crystal, symmetry, system, theory, result
Al2PAs, P3m1, "(11-20) surface, 6.0 Å film", SevenNet-l3i5 (machine-learned potential), γ_surf 0.77 J/m^2
Li9Si4, "P63/mmc, No. 194", -, PW91, V/N 15.2 Å³/atom